ZrOsIrAl (F-43m) | sX-LDA | theoretical min. direct gap: 0.370 eV
Sn2Mn2S3Te (Pm) | PBEsol | maximum atom-resolved spin moment: 3.659 μ_B
La2ZnIn3 (Cm) | AM05 | near-Fermi-level density of states (DOS, window half-width ≈ 0.2 eV): 0.766 states/eV per atom
In2P2S2Te3Se3 (P1) | SCAN+rVV10 | electron effective mass: 0.65 m0
WCrSi2C4 (P3m1), fixed WMoSi2C4 cell | HSE06 | magnetic moment: 0.31 μ_B/atom
Ba4SiGeS4Se4 (Pm), -0.75% uniaxial strain along [010] | r²SCAN+D3(BJ)-ATM | energy difference ΔE with respect to the unstrained lattice: 0.307 meV per atom | uniaxial stress (tension positive): -0.462 GPa
Hg3CdSe2Te2 (R3m) | r²SCAN | D_calc: 7.237 g/cc | average nearest-neighbor distance: 2.719 Å | lattice parameter a: 4.508 Å | c-axis length: 44.10 Å | average distance from the Cd site to its 4 nearest neighbors: 2.744 Å
MgSmZn (P-62m) | PBEsol | near-Fermi-level density of states (DOS, window half-width ≈ 0.2 eV): 4.138 states/eV per atom | spin polarization around the Fermi energy: 81.56 % | maximum atom-resolved spin moment: 5.739 μ_B
In3AlSbP3 (Pmm2) | rev-vdW-DF2 | theoretical min. direct gap: 0.262 eV
aluminum monoxycarbide (R-3m) | WC | formation energy per atom: -1.30 eV atom⁻¹
cesium nitrate (R32) | vdW-DF-cx | electron effective mass: 1.70 m0
ZrMn2O6 (P-31m), at 10 GPa | r²SCAN0 (remark: not the ground state) | theoretical E_g: 4.76 eV
LiBiS2 (R-3m) | r²SCAN+D4 | atomic volume: 21.1 Å^3/atom
Cs2PbCl2At2 (I4/mmm) | PBEsol | static relative permittivity: 11.4
SnGeBi2Te5 (R3m), uniaxial [1-100] strain of +2.4%, laterally clamped | r²SCAN+rVV10 | energy difference ΔE with respect to the unstrained lattice: 3.771 meV per atom | uniaxial stress (tension positive): 1.500 GPa
Zr2CoRh (P4/mmm) | AM05 | magnetic moment: 0.00 μ_B/atom
AuAlS2 (P2/c), +2.25% uniaxial strain along [001] | N12 | energy difference ΔE with respect to the unstrained lattice: 3.085 meV per atom | uniaxial stress (tension positive): 2.572 GPa
wurtzite beryllium sulphide (P63mc), at 8 GPa | HSE06 | theoretical E_g: 4.39 eV [experimental value: BeS (F-43m) at ambient pressure: band gap = 5.5 eV]
CaRu2As2 (I4/mmm) | PBEsol | bulk resistivity × MFP, c direction: 14.26 10⁻¹⁶ Ω m²
PbSH2 (Cm) | rVV10 (remark: doubtful; without LO-TO splitting) | ω_max(Γ): 4186 1/cm
YAuAgMg (F-43m) | r²SCAN (remark: doubtful: two programs disagree under PBEsol) | bulk resistivity at room temperature: 21.6 micro-ohm cm
MgSnBr6 (R-3), biaxial ε_∥ = -3%, (0001) plane | r²SCAN+D3(BJ) (remark: without LO-TO splitting) | ω_max(Γ): 235 1/cm
AlHCl (I4/mmm) | PET-MAD-S 1.6 (machine-learned potential) | atomic volume: 25.0 Å^3/atom
LaNiAl3 (I4mm) | HSE06 | near-Fermi-level density of states (DOS, window half-width ≈ 0.2 eV): 0.406 states/eV per atom